Computed values

Compound, Symmetry, Method, Result
In2Ga2AsP3, C2, r2SCAN, modulus of rigidity (G) 42 GPa; E-modulus 107 GPa
irarsite (IrAsS), P213, r2SCAN, high-frequency dielectric constant ε∞ (r2SCAN) 13.76